Computed values

compound & space group & system & theory & remark & result \\
\hline
Mg$_2$Co$_3$O$_8$ & P6$_3$mc & T = 600 K & r2SCAN+U & - & κ$_{ph}$ 10 W/m·K; lattice thermal conductivity without isotope scattering 10 W/m·K; κ$_{ph}$ with boundary scattering for 100 nm grains 7.1 W/m·K; thermal diffusivity α (lattice only) 2.7 mm²/s; constant-volume volumetric heat capacity ρc_v 3.80 MJ/(m³ K); heat-capacity-weighted anharmonic phonon linewidth as a percentage of frequency 1.6 \\
La$_2$CoScO$_6$ & Fm$\bar{3}$m & - & r2SCAN+U & has imaginary modes & electronic part of the relative permittivity (ε$_{el}$) 5.61; real part of the refractive index 2.37; linear birefringence 0.000; electronic zero-frequency reflectivity R(0) 0.165; α$_{el}$ 17.2 Å³ per formula unit; maximum polar-mode LO frequency ω$_{LO}$ 763 cm⁻¹ \\
NdCdGa & P$\bar{6}$2m & - & HSE06 & - & intrinsic σ/τ along the a axis at 300 K 26 ×10¹⁸ per Ω m s; intrinsic σ/τ along the a axis at 600 K 27 ×10¹⁸ per Ω m s; intrinsic σ/τ along the a axis at 900 K 29 ×10¹⁸ per Ω m s; relaxation-time-normalized electrical conductivity of the undoped crystal parallel to the c axis at 300 K 110 ×10¹⁸ per Ω m s; relaxation-time-normalized electrical conductivity of the undoped crystal parallel to the c axis at 600 K 100 ×10¹⁸ per Ω m s; relaxation-time-normalized electrical conductivity of the undoped crystal parallel to the c axis at 900 K 110 ×10¹⁸ per Ω m s \\
Cs2LiPO4 & Cmc21 & - & r2SCAN & - & maximum polar-mode LO frequency ω$_{LO}$ 1065 cm⁻¹ \\